Compound & Space group & Case & Theory & Remark & Result \\
\hline
paired Y_Hf and V_O at the 180° DW on (010) in o-Hf$_{0.5}$Zr$_{0.5}$O$_2$ (Pca2_1) & - & wall: locally Pbca with tetragonal pattern reversed and polar layers in register, cation order: alternating planes along c, charge: +1, defect positions: (0, 0, 0) and (0.25, -0.25, -0.25) in nonpolar parent cell, site: O (CN 3), wall area per complex: 53 Å², wall motion: O crosses cation plane & r2SCAN+rVV10 & not checked against measurements; the defect partly reverses its neighbours; the defect changes its form as the wall passes; a layer can be half reversed, so the wall's places are only nominal; the defect's form is only metastable; a lower path may be missing; a well on the path isn't counted; an upper bound; uncorrected for its images' field, which can attract the wall & E$_b$ (wall step through the defect, easier direction) 1.234 eV; energy barrier for the domain wall to step through the defect in the harder direction 1.241 eV; E$_a$ for domain-wall motion past the defect (overall, easy direction) 1.304 eV; overall energy barrier for the domain wall to pass the defect, harder direction 1.440 eV \\
t-HfO$_2$ (space group P42/nmc) with uncompensated vacancies on 1.56% of the O sublattice & - & Hf$_{32}$O$_{63}$ supercell in its lowest-energy orientation, clamped to the -2% biaxially strained (001) plane of the polar phase & r2SCAN+rVV10 & this method missed its lab check & total energy difference with respect to the Pca2_1 ferroelectric film 70.5 meV per formula unit \\
indium aluminum nitride (InAl$_7$N$_8$) & Cm & In-site Ca (Ca$_\text{In}$), chemically ordered alloy & r²SCAN & - & number of unpaired electrons per defect of charge 0 1; number of unpaired electrons per defect of charge -1 0.0 \\
MgHg & Pm-3m & r2SCAN structure & LAK & - & average Fermi velocity 16.2 ×10⁵ m/s \\
[Ni(NH$_3$)(H$_2$O)$_5$]²⁺ + NH$_3$ ⇌ [Ni(NH$_3$)$_2$(H$_2$O)$_4$]²⁺ + H$_2$O in water & - & - & LC-ωPBE-D3(BJ)/SMD//B3LYP-D4 with no outer waters & the same calculation in ωB97M-V/SMD missed its lab check; the method's mean absolute error on like measurements is 8.8 log units & base-10 logarithm of the binding constant K at 25 °C 6.2 \\
Ti(NH$_2$)F* → Ti(HF)(NH)* on N/Ti-terminated TiN(100) & - & - & r2SCAN+rVV10//rev-vdW-DF2 & the same calculation in rev-vdW-DF2 missed its lab check; probably too high; only an estimate, as no saddle converged; a reactant or product has no intact minimum & E$_{TS}$ − E$_{IS}$, with the adsorbed reactant as initial state 3.18 eV \\
MnP-type iridium monosilicide & - & DFT-r2SCAN optimised structure, b$_0$ < a$_0$ < c$_0$ & GGA-PBEsol & the lattice has imaginary phonons at 295 K in one or more functionals & average Fermi velocity 4.71 ×10⁵ m/s \\
elementary step SiF$_2$* → SiF* + F* on O-covered Mo(110) with 10.7 preadsorbed O atoms per nm² & - & 1.12 nm² of surface per periodic cell & r2SCAN+rVV10//rev-vdW-DF2 & the same calculation in rev-vdW-DF2 missed its lab check on clean surfaces' barriers; the layer rearranges into a higher form than its reference, and a lower one may exist; the layer has a lower arrangement that the search missed & E$_{TS}$ − E$_{IS}$, with the adsorbed reactant as initial state 0.81 eV \\
the gas-phase dissociative ionization e⁻ + RuOBr3 → RuOBr2 + Br⁺ + 2 e⁻ & - & - & r2SCAN-D4//ωB97X-D3(BJ) & not checked against measurements; a ground state's spin is unsure & thermochemical threshold at 0 K 14.12 eV \\
the gas-phase dissociative ionization e⁻ + MgClI → MgI⁺ + Cl + 2 e⁻ & - & - & ωB97M-V//ωB97X-D3(BJ) & not checked against measurements & thermochemical threshold at 0 K 12.13 eV \\
N$_2$H$_4$ on F-precovered Ir(111) (7.8 F/nm²) & - & 1.03 nm² of surface per periodic cell & r2SCAN+rVV10//rev-vdW-DF2 & the same calculation in rev-vdW-DF2 missed its lab check on clean surfaces & chemisorption or physisorption energy (negative if bound) -4.21 eV; ΔΔE_ads vs. clean surface (positive = weaker binding) -2.21 eV \\
zinc-blende ZnSe & F-43m & Sb on Se's site, in the growth that favours it most, with chemical potentials relative to the elements of -0.15 eV for Sb and -1.7 eV for Se & r2SCAN with HSE06 band edges & the defect may not keep this charge in a larger cell; not checked against measurements & formation energy at the VBM for charge state +2 1.11 eV \\
gold cluster (n = 5) on a bare MgO(100) substrate & - & most stable isomer not lying flat on the surface & r2SCAN+rVV10 & the program warned about an electronic state & shortest Au-Au distance in the cluster 2.61 Å; d$_{min}$ to surface O 2.21 Å; total Bader charge of the cluster -0.61 e; Σm_Hirshfeld over the cluster atoms (spin only) 0.8 μ_B; energy to detach the cluster from the support with its shape held frozen (positive if bound) 2.77 eV \\
vanadium boride (V$_3$B$_4$) & Immm & single-crystalline, specularity parameter p = 0, average over crystal orientations & PBEsol + a Boltzmann size-effect model & not checked against measurements; its bulk resistivity comes from a calculation that missed its lab check & ρ$_{film}$ (5 nm, 295 K) 17.6 micro-ohm cm; ρ$_{film}$ (10 nm, 295 K) 13.4 micro-ohm cm; ρ$_{film}$ (20 nm, 295 K) 11.2 micro-ohm cm; ρ$_{film}$ (50 nm, 295 K) 9.85 micro-ohm cm \\
Si0.5Ge0.5(100)-(2×1), with one H on each dimer atom & - & etch step (*Si)SiH3 + *Ge-H → *Si + *Ge + SiH4(g) (SiH4 leaving, with a neighbour's H; once the site has reacted with 2 H2), at the Si that starts bonded to H at 1.48, H at 1.48, H at 1.49 and Si at 2.35 Å, whose 2.35 Å bond breaks, 1.22 nm² cell & transition-state theory on r2SCAN+rVV10 & this method missed its lab check on barriers; one random arrangement of the alloy & lg(k/s⁻¹) for surmounting the energy barrier at 25 °C -14.4; lg(k/s⁻¹) for surmounting the energy barrier at 250 °C -1.9; lg(k/s⁻¹) for surmounting the energy barrier at 600 °C 4.7 \\
gas-phase reaction V(NtBu)(NMe2)3 → V(NtBu)H(NMe2)2 + MeN=CH2 & - & - & transition-state theory on ωB97M-V//PBE0-D3(BJ) & not checked against measurements & log10 k$_{uni}$ (s⁻¹) in the high-pressure limit at 200 °C -8.5; log10 k$_{uni}$ (s⁻¹) in the high-pressure limit at 300 °C -4.8; log10 k$_{uni}$ (s⁻¹) in the high-pressure limit at 400 °C -2.1 \\
amorphous In-Ga-Zn oxide (In:Ga:Zn = 4:2:3) & - & O atom (bonded to 2 In and 1 Ga; 1.83 Å from the defect) at interstitial H (charge +1; as a hydroxyl; nearest metals In at 2.6 Å, In at 2.6 Å, In at 2.7 Å, Ga at 2.8 Å and In at 3.0 Å) & HSE06 on r2SCAN geometries & such values missed their lab check; a learned potential made the glass & ¹⁷O C_Q 4.60 MHz \\
zinc-blende aluminum arsenide & F-43m & Al-site Sb (Sb$_\text{Al}$), 1e20 neutral defects per cm³ at 300 K, in the relaxation time approximation & PBEsol (partly with r2SCAN force constants) + T-matrix and Boltzmann transport & the same calculation in r2SCAN missed its lab check; from a small supercell, whose images affect the defect strongly & phonon frequency at 50% thermal conductivity accumulation 2.6 THz; Λ$_{ph}$ at 50% cumulative κ$_{ph}$ 84 nm \\
amorphous SiO$_2$ surface with OH at an areal density of 4.1 nm⁻² & - & C atom (in a molecule with no bond to the surface; bonded to 2 H and 2 C; 0.4 Å below the adsorbate-free surface's top heavy atom) of intact adsorbed BuSH, coverage 0.69 × 10¹⁴ cm⁻² & HSE06 ΔSCF on r2SCAN+rVV10 geometries & not checked against measurements; one small patch, and a learned potential made the glass; the surface is metastable, as it has a lower form & core-level C 1s binding-energy shift (relative to C bonded to 2 H and 2 C in gaseous BuSH, 1.52 and 1.53 Å from its heavy neighbours) -0.30 eV \\
C2H2 adsorbed on Ni-terminated δ-Ni2Si(100) (axes b < a < c) & - & - & optB88-vdW//rev-vdW-DF2 & the same calculation in rev-vdW-DF2 missed its lab check on binding energies & free energy of adsorption with harmonic vibrational contributions at 200 °C and 10 Pa -0.69 eV; free energy of adsorption with harmonic vibrational contributions at 300 °C and 10 Pa -0.42 eV; free energy of adsorption with harmonic vibrational contributions at 400 °C and 10 Pa -0.16 eV \\
intermetallic ZrAu$_3$ & Pmmn & upper face (111), I along [10-1], single grain, diffuse surfaces (p = 0), lattice parameters with a less than b & r2SCAN + a Boltzmann size-effect model & not checked against measurements; its bulk resistivity comes from a calculation that missed its lab check & ρ$_{film}$ (5 nm, 295 K) 58.2 micro-ohm cm; ρ$_{film}$ (10 nm, 295 K) 47.6 micro-ohm cm; ρ$_{film}$ (20 nm, 295 K) 42.2 micro-ohm cm \\
Hf$_2$Si$_2$O$_5$N$_2$ (amorphous) & - & reaction Si-N + H2O → Si-OH + H-N of one molecule with one Si-N bond, at one 1.69 Å bond picked as typical, with the attacked Si bonded to 3 O and 1 N, and the leaving N to 2 Si and 1 Hf at angles of 121° and 139° to the bond & r2SCAN+rVV10 & this method missed its lab check on reaction energies; a learned potential made the glass; other bonds change too; the search is unsure in glasses with a metal; the attacked bond doesn't fully break & Gibbs free energy of reaction at 25 °C with each gas at 1 bar 0.85 eV; Gibbs free energy of reaction at 400 °C with each gas at 1 bar 1.50 eV; Gibbs free energy of reaction at 900 °C with each gas at 1 bar 2.33 eV \\
a free-standing (100) film of 3 cation layers cut from monoclinic (P21/c) ZrO2 & - & bare & one-shot HSE06 on r2SCAN+rVV10 orbitals and geometries & not checked against measurements; the k-mesh can miss a band edge & ionisation energy on the higher-vacuum-level side 7.67 eV; ionization energy of the surface with the lower vacuum level 6.49 eV; higher-vacuum-level-side electron affinity 3.30 eV; EA (lower-vacuum-level face) 2.12 eV; computed band gap (counting any surface states) 4.37 eV \\
an isolated pair of neutral N and Mg atoms & - & lowest electronic state found, head-on collision, by centre-of-mass energy & scalar-relativistic CCSD(T) & not checked against measurements & minimum internuclear distance at a collision energy of 1 eV 1.601 Å; minimum internuclear distance at a collision energy of 3 eV 1.454 Å; minimum internuclear distance at a collision energy of 30 eV 0.946 Å; minimum internuclear distance at a collision energy of 100 eV 0.660 Å; minimum internuclear distance at a collision energy of 300 eV 0.4645 Å; minimum internuclear distance at a collision energy of 1000 eV 0.2885 Å \\
wurtzite AlN containing 6.25 at.% boron relative to total cations & - & no applied stress, one quasirandom Al$_{45}$B$_3$N$_{48}$ supercell, lowest-energy route found for polarity inversion of 48 f.u., path unconstrained & r2SCAN+rVV10 & - & cell volume per cation at the saddle point 20.53 Å^3; lattice parameter ratio c/a of the transition-state structure 1.620; computed band gap (at the transition state) 4.46 eV \\
3R-molybdenum disulphide & - & Fe interstitial defect (Fe$_\text{i}$) & r2SCAN+rVV10 with HSE06 band edges & a lower state may be missing; a charge may not be stable; a further charge may be stable & most positive thermodynamically stable charge state 2 e; minimum stable charge q$_{min}$ -2 e \\
transition state of the gas-phase protolysis WH2Cp2 + N2H4 → WH(NH2NH)Cp2 + H2 & - & reaction path with spin multiplicity 1 & ωB97X-D3(BJ) & - & incipient H–H bond length 1.44 Å; forming-bond H-H bond order (Mayer) 0.32 \\
wurtzite AlN with Sb on 8.33% of the cation sites & - & stress-free, one quasi-random Al44Sb4N48 cell & LDA & not checked against measurements & cell length a 3.126 Å; c-axis length 5.056 Å \\
Cu$_2$O(100) with 5.6 bridging OH/nm² (model of native copper oxide) & - & Mo(C6H6)2 adsorbed, cell footprint 1.43 nm² & HSE06-D3(BJ)//r2SCAN+rVV10 & not checked against measurements; a structure isn't fully relaxed & molecular adsorption energy, E(surface + molecule) − E(surface) − E(molecule) -1.05 eV \\
Mn on Al sites at the (211) twin boundary in θ-CuAl$_2$ & - & segregation site: most open Al, boundary area per solute atom = 0.74 nm² & r²SCAN & not checked against measurements & energy of the segregated solute minus that of the solute on a substitutional site in bulk CuAl$_2$ -0.13 eV \\
e + S(NH$_2$)$_2$ → NH$_2$ + H$_2$NS+ + 2e (dissociative ionization, gas phase) & - & - & PBE0-D3(BJ)//ωB97X-D3(BJ) & not checked against measurements & thermochemical threshold at 0 K 11.35 eV \\
Nd-doped monoclinic HfO$_2$ (P21/c) with Nd on 12.5% of cation sites and charge-compensating vacancies on 3.12% of O sites & - & zero pressure, one Hf$_{28}$Nd$_4$O$_{62}$ SQS & r2SCAN+rVV10 & - & ⟨Z*⟩ of Nd 4.10 e; ⟨Z*⟩ of Hf 5.08 e; ⟨Z*⟩ of O -2.56 e \\